rev-vdW-DF2//r²SCAN+rVV10 run on β-Si3N4(0001) with 6.0 NH2 and 6.0 NH per nm², reaction N-H* + Fe(iPr-amd)2 → N-Fe(iPr-amd)* + HiPr-amd (first ligand exchange; iPr-amd = N,N'-diisopropylacetamidinato), 1.50 nm² cell (remark: r2SCAN+rVV10 missed its lab check on barriers) finished: surface reaction barrier from the adsorbed reactant, E_act = 0.82 eV, apparent activation energy (TS relative to the separated reactants) = 0.00 eV, reverse activation barrier, largest minimum-to-saddle rise = 0.20 eV, overall activation energy, largest rise from any state to a later one, with desorption included = 1.27 eV
r²SCAN+rVV10//rev-vdW-DF2 run on decomposition of SiH2Cl2* to SiH2Cl* + Cl* over silicon-terminated NbSi2(10-12) with preadsorbed bromine (6.5 atoms/nm²), periodic surface cell of 1.53 square nanometres (remark: the same calculation in rev-vdW-DF2 missed its lab check on clean surfaces' barriers; the surface itself rearranges; the layer rearranges into a higher form than its reference, and a lower one may exist; only an estimate, as no saddle converged; it binds differently on the clean surface) finished: transition-state energy relative to that on the clean surface, both referenced to the gas phase = 1.76 eV
rev-vdW-DF2 run on S incorporated interstitially just under the mixed Al–Ru termination of RuAl(110), most stable subsurface site at depths of 2.15 to 4.3 Å, 1.3 S per nm² (remark: metastable, as a structure with a displaced host atom lies lower) finished: largest atomic displacement in the host lattice = 1.09 Å, energy cost of distorting the host lattice = 3.51 eV
ωB97X-D3(BJ) run on protonolysis reaction InCl3(g) + HBr(g) → InBrCl2(g) + HCl(g) finished: entropy change from separated reactants to the transition state on the singlet potential energy surface at 298 K and 1 bar = -139.0 J/(mol K), zero-point energy of the singlet transition state relative to the separated reactants = -2.3 kJ/mol
DD-r²SCAN run on diamond cubic Si (Fd-3m), Se on Si's site next to Sn on Si's site, net spin 1 μB at charge +1 and 0 μB at charge 0 (remark: such barriers missed their lab check, and real ones can be far lower) finished: Marcus-theory energy barrier to electron capture, initial charge +1 = 0.69 eV
r²SCAN+rVV10//rev-vdW-DF2 run on surface reaction Co(CH2CHCH2)(CO)3* + H* ⟶ Co(CO)3* + CH3CHCH2* on the Co(0001) slab (remark: this method puts whole depositions too far uphill; a ligand is bound by another atom than usual; its magnetic state may differ from rev-vdW-DF2's) finished: reaction energy with each species adsorbed separately = -0.38 eV
rev-vdW-DF2 run on conversion of surface-bound Al(CH3)3 and MoCl5 into surface-bound Al(CH3)3Cl and MoCl4 on Mo(111) (remark: this method missed its lab check; only an estimate, as no saddle converged; further bonds break past the saddle; the top lies below the separated reactants or products) finished: energy barrier measured from the isolated adsorbed reactants = 0.13 eV
PBEsol on r²SCAN geometries run on TiSi2 (Cmcm), Ni migration by the vacancy mechanism, on Si's site, paired with a vacancy of Si, axes a < c < b (remark: the same calculation in r2SCAN missed its lab check) finished: Ea for diffusion at constant cv = 1.58 eV
transition-state theory on RPBE with r²SCAN+rVV10's prefactor run on single Mn adatom on Ag(111) with both in-plane lattice constants reduced by 1.5% (remark: not checked against measurements; only a scale, as the barrier is under 3 kT) finished: rate constant k_hop(25 °C) per path, easiest direction = 3.5e+11 s⁻¹, rate constant k_hop(100 °C) per path, easiest direction = 4.8e+11 s⁻¹, rate constant k_hop(250 °C) per path, easiest direction = 6.7e+11 s⁻¹, rate constant k_hop(400 °C) per path, easiest direction = 8.1e+11 s⁻¹
ωB97M-V//ωB97X-D3(BJ) run on gas-phase dissociative ionization e⁻ + Y(NMe2)2(OH) → Y(NMe2)2⁺ + OH + 2 e⁻ (remark: not checked against measurements) finished: thermochemical reaction threshold ΔE(0 K) = 10.56 eV
rev-vdW-DF2//r²SCAN+rVV10 run on otherwise bare Si0.5Ge0.5(001)-2×1 surface, biaxially strained by −2.0% to match the in-plane lattice of Si, reaction Si2H5* → SiH2* + SiH3* (decomposition of an adsorbed fragment; the group's SiH3 moves to a surface Si atom that is two bonds from its site, and its Si atom bonds to a surface Ge atom that is two bonds from its site) at the two atoms of one dimer (Si-Si2H5 and Si-H), 2.36 nm² simulation cell (remark: not checked against measurements; one random arrangement of the alloy; the reference surface isn't in its lowest form) finished: reaction energy into the product at the optimal site identified = -0.64 eV
r²SCAN+rVV10 run on O3-adsorbed fluorinated α-Al2O3(0001) slab with 5.1 terminal and 5.1 bridging F per nm², undissociated, 0.73 molecules/nm² finished: shortest bond from adsorbate O to surface Al = 2.05 Å, largest Δd(O-O) on adsorption = 0.047 Å
rev-vdW-DF2 run on SiBr3 adsorbate on a Mo/Si-terminated (110) slab of tetragonal MoSi2 finished: sum of net atomic Bader charges over the adsorbate = -0.60 e, change in work function due to adsorption of one adsorbate per 1.25 nm² = 0.47 eV, highest harmonic vibrational frequency of the adsorbate = 425 cm^-1
r²SCAN ΔSCF run on monoclinic ZrO2(010) slab contacted on both sides by TiN(001), with a surplus of 5.5 O atoms nm⁻², Ti atom (bonded to 1 O at 2.05 Å and 5 N at 2.08 to 2.15 Å; bonded to the added O; 4.2 Å into the electrode from the electrode's other outer plane) at interstitial O (2.4 Å into the electrode from the electrode's outer plane) in a stack (remark: atoms' shifts narrowly missed their lab check; one small model of the interface; includes a wider rearrangement of the stack; atoms move off their sites) finished: Ti 2p3/2 XPS peak position in binding energy (EF = 0, calibrated to one measured peak) = 455.14 eV, shift in the titanium 2p binding energy from its average in the interior of the electrode in the structure without the defect = 0.09 eV
r²SCAN ΔSCF on r²SCAN+rVV10 geometries run on bare monoclinic HfO2(001), C atom (bonded to 3 H and C; one of 2 alike) of intact adsorbed iPrOH, coverage 0.95 per nm² (remark: its lab check passed, but had no case like this; the surface is metastable, as it has a lower form; at best metastable, as a reacted form is lower; a bond of the surface opens) finished: C 1s BE (vs. E_vac of the adsorbate-free surface, one-point calibration to experiment) = 290.66 eV
RPBE//rev-vdW-DF2 run on Ru(acac)2(CO)2 adsorbed on Ru(10-15), acac: acetylacetonate (remark: the same calculation in rev-vdW-DF2 missed its lab check; some starts fell apart, so it may be short-lived) finished: adsorption energy ΔE_ads (exothermic negative) = -0.35 eV